Q: What does DFT-PBE give for Ta2CN (#187)?
A: The density of states N(E) averaged over approximately EF ± 0.2 eV is 0.526 states/eV per atom and the mean magnitude of the group velocity on the Fermi surface is 3.873 10⁵ m/s.

Q: What does DFT (LDA) give for FeCoB2 (#38)?
A: The density of states N(E) averaged over approximately EF ± 0.2 eV is 0.676 states/eV per atom, the mean magnitude of the group velocity on the Fermi surface is 1.844 10⁵ m/s, the maximum spin magnetic moment on a single atom is 0.000 μ_B and the spin polarisation of the electronic states near the Fermi level is -30.11 %.

Q: What does DFT-PBE give for rock salt indium(III) nitride?
A: The G_VRH is 95.06 GPa, the isotropic Young's modulus in the Voigt–Reuss–Hill (VRH) scheme is 238.3 GPa, the elastic stiffness coefficient c11 is 251.7 GPa, the elastic stiffness coefficient c12 is 115.8 GPa, the elastic stiffness coefficient c44 is 119.0 GPa and the ν (Hill average) is 0.254.

Q: What does DFT-PBEsol give for YIn3N4 (#47)?
A: The a-axis length is 3.339 Å, the cell parameter along the b axis is 4.754 Å, the lattice constant c is 6.577 Å, the mass per unit volume is 7.784 g cm⁻³ and the nearest-neighbor distance averaged over all atoms is 2.335 Å.

In experiments on unstrained CdTe (phase not stated), the electron mass is 0.096 m_e (zone-centre band edge, estimated for 0 K).
Q: What does DFT-PBE give for hexagonal cadmium telluride (under biaxial strain of -2% in the (0001) plane)?
A: The average electron effective mass is 0.06 mₑ.

Task: estimate the DFT-PBEsol result for Pt3Cu (#47) (at 5 gigapascals).
Answer: density of states N(E) averaged over approximately EF ± 0.2 eV 1.366 states/eV per atom

Task: estimate the DFT-PBEsol result for Ba2TiNbO6 (#123) (at 10 gigapascals).
Answer: volume per atom 12 A^3/atom

Q: What does DFT-PBEsol give for Sr2MnFeO6 (#123) (under biaxial strain of -1.6% in the (100) plane)?
A: The lattice constant c is 3.723 Å, the mass per unit volume is 5.921 g cm⁻³, the nearest-neighbor distance averaged over all atoms is 2.032 Å, the smallest first-neighbour distance of manganese is 1.861 Å, the longest Mn bond length in the first coordination shell is 1.899 Å and the relative change in the (100) interplanar spacing is 1.025 %.

Q: What does DFT-PBEsol give for GeSi7C7Sn (#156)?
A: The formation energy is 0.1 eV atom⁻¹.

Q: What does DFT-PBE give for Ca2TiSnO6 (#25) (remark: doubtful)?
A: The reciprocal of the direction-averaged inverse hole effective mass is 1.643 mₑ.

Task: estimate the DFT-PBE result for BiAlPAs (#25) (remark: doubtful).
Answer: density of states N(E) averaged over approximately EF ± 0.2 eV 0.168 states/eV per atom

Q: What does WC give for ordered In0.5Al0.5P0.75As0.25 (#160) (remark: doubtful: it includes the strain energy of another functional's geometry)?
A: The formation energy is -0.4 eV atom⁻¹.